First-principles data

Within r²SCAN, a Zn atom (bonded to 5 O; 3.99 Å from the defect) at an O vacancy (charge +2; the missing O was bonded to 4 Zn; nearest metals Zn at 2.0 Å, Zn at 2.1 Å, Zn at 2.1 Å, Zn at 2.3 Å and Ga at 3.3 Å) in a-In–Ga–Zn–O with cation ratio In:Ga:Zn = 5:1:6 (remark: such values missed their lab check; a learned potential made the glass; the sign means little, as η is near 1) is found to have a quadrupole coupling C_Q of ⁶⁷Zn of -20.1 MHz and a field-gradient asymmetry η of 0.91.

Within PBEsol on r²SCAN+rVV10 geometries, Al/Nb-substituted BaZrO3 in the perovskite structure (1 Zr-site Al and 1 Zr-site Nb per 8 f.u.) (lowest arrangement found, stress-free, space group Pm-3m, pseudocubic axes a ≤ b ≤ c) (remark: not checked against measurements) is found to have a mean Born effective charge of O along a of -2.92 e, a mean Born effective charge of O along b of -2.92 e and a mean Born effective charge of O along c of -2.92 e.

the reaction Ni(dmap)2* → Ni(dmap)* + dmap* on Ni/Si-terminated NiSi(010) (axes b < a < c) (dmap: 1-dimethylamino-2-propoxide) was studied in r²SCAN+rVV10//rev-vdW-DF2 (remark: this method puts whole depositions too far uphill), where its reaction energy (each species adsorbed separately) equals -2.44 eV.

Within r²SCAN, an O atom (bonded to 1 In, 1 Ga and 2 Zn; 2.80 Å from the defect) at an O vacancy holding one H (charge -1; as H on metal; the missing O was bonded to 1 Ga and 2 Zn; nearest metals Ga at 1.6 Å, Zn at 1.7 Å, Zn at 2.3 Å, Zn at 3.1 Å and Zn at 3.2 Å) in amorphous In-Ga-Zn oxide (In:Ga:Zn = 1:1:4) (remark: such values missed their lab check; a learned potential made the glass; metals trap two of the electrons, and in HSE06 such forms are almost never as stable as charge +1; the sign means little, as η is near 1) is found to have a quadrupole coupling C_Q of ¹⁷O of -2.69 MHz and a field-gradient asymmetry η of 0.96.

Within rev-vdW-DF2 on r²SCAN+rVV10 geometries, the reaction Si-O + NH3 → Si-NH2 + H-O of one molecule with one Si-O bond in amorphous Zn2SiO4 (at one 1.63 Å bond picked for a low transition state, with the attacked Si bonded to 4 O, and the leaving O to 1 Si and 2 Zn at angles of 112° and 141° to the bond) (remark: barely checked against measurements; a learned potential made the glass; other bonds change too; probably about 0.2 eV too low, to judge by coupled cluster on molecules; the search is unsure in glasses with a metal; includes the molecule's move from another atom, where it may react more easily; the attacked bond doesn't fully break) is found to have an activation barrier (from the molecule's lowest state beside the bond) of 1.37 eV.

Within r²SCAN+rVV10, the P21/c monoclinic phase of ZrO2 with Ga dopants at 12.5% of cation sites and charge-neutralizing O vacancies at 3.12% of sites (epitaxially strained to the (111) plane of the polar phase at 0% biaxial strain, in its own lowest-energy orientation, single Zr28Ga4O62 SQS) (remark: not checked against measurements; the polar phase is strongly distorted; the monoclinic phase is strongly distorted) is found to have an energy relative to the polar Pca21 film of 32.5 meV per formula unit.

The zinc-vacancy pair (Zn(Al)–Va(Al)) in wurtzite aluminium nitride in P63mc (charge -1, spin 3/2, about Cs symmetry, nucleus: Al with 4 N at 1.84 to 1.89 Å, 1.84 Å from the atom with the most spin, mean of 2 alike) was studied in DD-PBE0 on HSE06 geometries, where its quadrupole coupling eQVzz/h of ²⁷Al equals -4.23 MHz and its net spin on the atom (in its Voronoi cell) equals 0.004 electrons.

Within CCSD(T)//ωB97X-D3(BJ), the gas-phase dissociative ionization e⁻ + FeCp(OH) → FeCp + OH⁺ + 2 e⁻ (remark: not checked against measurements; a ground state's spin is unsure) is found to have a thermochemical threshold energy at 0 K of 17.50 eV.

The fluorine-tin pair (F(O)–Sn(Si)) in alpha-quartz silicon(IV) oxide in P3221 (spin state with total moment 1 μB for defect charge 0 and 0 μB for defect charge -1, metastable form of the defect at charge -1) was studied in HSE06 (remark: it has rearranged away from the named sites; such values missed their lab check), where its relaxation energy (charge 0, from the geometry of charge -1) equals 1.27 eV, its Huang Rhys factor (charge 0, from the geometry of charge -1) equals 65, its effective phonon energy (charge 0, along the 0/-1 configuration coordinate) equals 15 meV, its relaxation energy (charge -1, from the geometry of charge 0) equals 1.40 eV, its Huang Rhys factor (charge -1, from the geometry of charge 0) equals 58 and its effective phonon energy (charge -1, along the 0/-1 configuration coordinate) equals 19 meV.

Within RPBE + a Boltzmann size-effect model, Nb3B4 in Immm (no grain boundaries, completely diffuse surface scattering, orientation average) (remark: not checked against measurements; its bulk resistivity comes from a calculation that missed its lab check) is found to have a square-wire resistivity at 295 K (5 nm wide) of 31.2 μΩ cm, a square-wire resistivity at 295 K (10 nm wide) of 20.6 μΩ cm, a square-wire resistivity at 295 K (20 nm wide) of 15.3 μΩ cm and a square-wire resistivity at 295 K (50 nm wide) of 12.2 μΩ cm.

Within r²SCAN + transition-state theory with a kT/h prefactor, an N dangling bond (backed by two Si) near the interface of nitrided SiO2 on Si0.75Ge0.25(110) strained to Si (0.3 Å into the amorphous SiO2 from interface 2, total charge 0, reaction: N-H → bare N + H on a nearby anion) (remark: one path at one site in one model; not checked against measurements) is found to have a log10 of the zero-point-corrected forward rate per second (at 125 °C) of -14.9 and a log10 of the zero-point-corrected forward rate per second (at 400 °C) of -3.3.

Within r²SCAN, a self-supporting film (orientation (111), thickness 0.76 nm) of cobalt monosilicide in P213 (non-symmetric slab of 12 atomic layers, top terminated by Co at 0.71 Å above the next Si plane, ordered H adsorbate layer at 3 atoms/nm² on that face) (remark: magnetic here, unlike the bulk, perhaps spuriously; functionals differ widely on its moments) is found to have a largest atomic magnetic moment of 0.85 μB, a lowest atomic magnetic moment (negative if opposed to the largest) of -0.24 μB and a net sum of the atomic magnetic moments (per 25-atom cell) of 5.25 μB.

A W atom (bonded to 6 Cl, and to 2 Ni and 2 Al of the surface) of intact adsorbed WCl6 on clean (110)-oriented NiAl surface (adsorption density 1.08 nm⁻²) was studied in r²SCAN+rVV10 (remark: partly dissociated, with a bond stretched by over 18%; may be in another magnetic state; at best metastable, as a reacted form is lower), where its height above the adsorbate-free surface's top heavy atom equals 2.2 Å.

the transition state of the gas-phase ligand exchange Ni(acac)2 + Al(CH3)3 → Ni(acac)(CH3) + Al(acac)(CH3)2 (triplet path, step 2 of 2; acac: acetylacetonate) was studied in ωB97X-D3(BJ), where its Al-O distance (bond that the reaction forms) equals 1.88 Å and its Al-O Mayer bond order (bond that the reaction forms) equals 0.53.

Within ωB97X-D3(BJ), the transition state of the gas-phase ligand exchange Mo(CH2CHCH2)4 + SiH3N(CH3)2 → Mo(CH2CHCH2)3(N(CH3)2) + SiH3CH2CHCH2 (via the spin-singlet route) is found to have a magnitude of the imaginary frequency of 192 cm-1 and a total Hirshfeld charge on the first reactant's atoms of 0.11 e.

Within r²SCAN, migration of H along a Σ3 [1-10](111) symmetric tilt grain boundary in fcc-Al (remark: this method missed its lab check) is found to have a segregation energy from its most stable site in bulk Al (negative if bound) of -0.03 eV.